YIr4Ga6, thin film exposing the (001) face, ≈9-Å-thick layer with the outermost Ga substituted by Cd, indices in the ordered crystal's lattice basis | mBEEF | workfunction: 4.1 eV
CdBiSb (space group P3m1), (11-20) surface, 12.8 Å film | LDA | workfunction: 4.5 eV
(110)-oriented orthorhombic La2Rh2Ga surface (space group Cmce, orthorhombic), film thickness 7.6 Å | PBEsol | workfunction: 3.2 eV
(100)-oriented tetragonal Co3Pd surface (space group I4/mmm, tetragonal), film thickness 5.4 Å | HSE06 (remark: doubtful: the run may have ended in a false, metastable or unconverged electronic or spin state) | workfunction: 4.4 eV